Computed values

Crystal & Functional & Formation energy with respect to the atom in crystalline silicon [eV] & Reaction energy of the hop [eV] \\
\hline
Si hopping along O-Si⁴⁺-O at a Si(111)/SiO2 interface, model A (around 21: Si-O-Si 140° and 120°) & PET-MAD (a learned potential) & 4.98 & -1.91 \\